{"formula": "CaPtTeO6", "sg": "P312", "xc": "r2SCAN meta-GGA", "BTE-calculated LTC along the a axis at 300 K using r2SCAN [W/m-K]": 19.40, "lattice thermal cond. κ_latt ∥ b (T = 300 K, r2SCAN, Boltzmann eq.) [W/m-K]": 19.40, "phonon thermal conductivity along the c axis at 300 K from r2SCAN Boltzmann transport calculations [W/m-K]": 5.54, "cutoff MFP giving half of the total lattice thermal conductivity at 300 K by the BTE with the r2SCAN meta-GGA [nm]": 47.1, "directionally averaged lattice thermal conductivity κl at 300 K for a monoisotopic composition (Peierls–Boltzmann equation, r2SCAN) [W/m-K]": 15.04, "relative weight of four-phonon processes in the scattering of heat-conducting phonons at 300 K (r2SCAN Boltzmann transport) [%]": 3.7}